Calculated properties

* SrMg3Pt2 (space group C2/m): r2SCAN unscreened Drude plasma energy 3.53 eV, smallest principal value of unscreened ħω_p 2.97 eV, lowest plasmon energy 6.82 eV, quasi-static Q_LSPR (−ε1/ε2) at 633 nm 0.77, solar absorptance of an opaque sample 33 %, luminous transmittance of a 10 nm thick film 36 %
* SrNi2Sn (space group R-3m): r2SCAN unscreened Drude plasma energy 5.20 eV, smallest principal value of unscreened ħω_p 2.16 eV, lowest plasmon energy 12.01 eV, solar absorptance of an opaque sample 45 %, luminous transmittance of a 10 nm thick film 37 %, width of the hyperbolic region 0.62 eV